Computed values

With r2SCAN+rVV10, we obtain for a cubic KBr(100)/rock-salt MgO(100) stack a work of separation of 0.27 J/m², a shortest distance across of 3.16 Å and an interface dipole of -0.03 eV.
With r2SCAN+rVV10 with HSE06 band edges, we obtain for PtSe2 on MoTeS an electron barrier from the lower sheet into the upper of 0.588 eV.
Calculations on Pnma SrZrO3(001) on Fm-3m Ni(110) with r2SCAN+rVV10 (remark: this method missed its lab check) yield a static permittivity of the film's bulk crystal along the normal of 31.2 and an electronic permittivity of the film's bulk crystal along the normal of 4.29.
With r2SCAN+rVV10, we obtain for Ni(001)/NbN(001) a work of separation of 3.01 J/m², a work of adhesion (at most twice the metal's surface energy) of 3.01 J/m², a contact angle of 88 degrees and a spacing of 2.01 Å.
Calculations on N substituting for Si at the TiSi(010)/Si(110) interface (at a coverage of 1.59 × 10¹⁴ atoms cm⁻²) with DFT-r2SCAN (remark: another sort of site lies lower; a nearly equal site gives another shift; the contact is strongly strained; an idealized interface; this method failed its lab check) yield an energy relative to the main interface site (as an interstitial, in the interior of TiSi) of 1.15 eV and an energy relative to the main interface site (in place of Si, in the interior of TiSi) of 1.60 eV.
With r2SCAN+rVV10 with HSE06 band edges, we obtain for the cubic Rb₂TeCl₆(100)/tetragonal SrO₂(001) interface a valence offset (film less substrate) of 0.00 eV and a conduction offset (film less substrate) of -1.63 eV.
Calculations on O interstitial at the NiGe(001)/Ge(001) interface (at a coverage of 1.03 × 10¹⁴ atoms cm⁻²) with DFT-r2SCAN (remark: another sort of site lies lower; the contact is strongly strained; an idealized interface; this method failed its lab check) yield a segregation energy (from the interior of Ge) of -0.98 eV, a segregation energy (from the interior of NiGe) of -2.15 eV and a partition energy (inside NiGe less inside Ge) of 1.17 eV.
Calculations on the junction between β-Al₀.₅Ga₁.₅O₃ and β-Al₁.₂₅In₀.₂₅Ga₀.₅O₃ on β-Ga₂O₃(001) with a dielectric-dependent hybrid with spin–orbit coupling (remark: this method failed a lab check: barrier for holes) yield a hole barrier from the first layer into the second of 0.248 eV.
Calculations on an a-SiO₂/mostly crystalline HfO₂ interface with a 75/25 Ac/Ga mixed-oxide layer with r2SCAN with HSE06's opening (remark: a learned potential made the glass) yield a computed slab gap of 4.825 eV.
With r2SCAN+rVV10, we obtain for Fm-3m Co2MnSn(111) on P-3m1 Ac2O3(0001) (remark: this method failed a lab check: work of separation) a work of separation of 2.31 J/m².
Calculations on the 4H-SiC/a-Be₀.₆Ta₀.₄O₁.₆ interface with dielectric-dependent PBE0 (remark: a learned potential made the glass) yield a computed insulator gap of 6.222 eV.
Calculations on a hexagonal TaB₂(0001)/orthorhombic SiS₂(100) stack with r2SCAN+rVV10 with HSE06 band edges (remark: this method failed a lab check: a barrier's change between two metals on one substrate) yield an electron barrier of 2.34 eV and a hole barrier of 1.53 eV.
With r2SCAN+rVV10, we obtain for I-4 BPO4(100) on I41/amd HfSiO4(101) a work of separation of 0.37 J/m², a shortest distance across of 2.34 Å and an interface dipole of -0.48 eV.
With r2SCAN with HSE06 band edges, we obtain for crystalline V₃NbC₄/a-Al₂O₃ (remark: a learned potential made the glass; doubtful) a hole barrier of 3.923 eV.
Calculations on Pm-3m ZrIr3(100) on Fm-3m PbS(100) with r2SCAN+rVV10 (remark: this method failed a lab check: work of separation) yield a work of separation of 2.11 J/m².
With r2SCAN+rVV10 with HSE06 band edges, we obtain for Pnma BaSi2O5(100) on P42/m La2Pd2O5(111) a valence offset (film less substrate) of -2.34 eV and a conduction offset (film less substrate) of 1.48 eV.
With r2SCAN+rVV10 with HSE06 band edges, we obtain for the monoclinic ZrS₃(001)/monoclinic HfSe₃(001) interface a valence offset (film less substrate) of -1.04 eV and a conduction offset (film less substrate) of 0.10 eV.
Calculations on the cubic GaSb(110)/tetragonal ZnSnAs₂(110) interface with r2SCAN+rVV10 with HSE06 band edges (remark: not checked against measurements) yield a valence offset (film less substrate) of 0.51 eV and a conduction offset (film less substrate) of 0.49 eV.
With DFT-r2SCAN, we obtain for TaC on Ga₂AsSb(001) an interface energy of 1.36 J/m².
With r2SCAN+rVV10, we obtain for a cubic CoSi₂(110)/rhombohedral GeTe(112̄0) stack (remark: this method failed a lab check: work of separation) a work of separation of 1.40 J/m².
Calculations on the perovskite CaSnO₃(010)/tetragonal HfO₂(001) interface with r2SCAN+rVV10 with HSE06 band edges yield a valence offset (film less substrate) of 0.50 eV and a conduction offset (film less substrate) of -1.59 eV.
Calculations on an orthorhombic Gd₃NbO₇(100)/monoclinic Cu₂GeS₃(010) stack with r2SCAN+rVV10 yield a work of separation of 1.34 J/m² and a shortest distance across of 1.78 Å.
With DFT-r2SCAN, we obtain for Co3Si on amorphous HfSiO4 (remark: a learned potential made the glass; this method failed a lab check: effective work function on HfO₂) an effective work function of 4.543 eV.
With r2SCAN+rVV10, we obtain for R-3m LiPb(10-11) on P41212 SiO2(001) a shortest distance across of 1.78 Å and an interface dipole of -2.19 eV.